near-interface As vacancy at Al2O3 on cation-terminated In0.5Ga0.5As(001), within the In0.5Ga0.5As layer, 7.9 Å from its lower (001) face (cation-terminated) adjoining Al2O3 at interface 2, first shell 2 Ga + 2 In
functional: r²SCAN
remark: one site in one model; one charge is only metastable; includes a wider rearrangement of the stack; the same calculation in HSE06 missed its lab check
thermodynamic charge-state transition energy (-1/-2) from the valence band top of In0.5Ga0.5As: 0.83 eV